Simulation summary

Task: estimate the mBEEF result for tetragonal AuMo₂ (space group #139).
Answer: density of states N(E) averaged over approximately EF ± 0.2 eV 0.649 states/eV per atom and Fermi velocity averaged over the Fermi surface 5.820 10⁵ m/s